gaseous PF2Cl⁻, doublet, anion of: chlorodifluorophosphine; ωB97X-D3(BJ); maximum Hirshfeld N_α − N_β on one F atom 0.08; Hirshfeld spin population on the Cl atom 0.04